Benchmark for LaRhO3 (Pnma)

### Lattice thermal conductivity at 300 K
| source | value | notes |
|---|---|---|
| Boltzmann equation in PET-MAD, on a structure that the potential relaxed and DFT didn't, by the Boltzmann equation in a learned potential | 4.06 W/(m K) | calculated |
| experiment | 1.5 W/(m K) | thermal conductivity, GdFeO3 type, polycrystal, 300 K |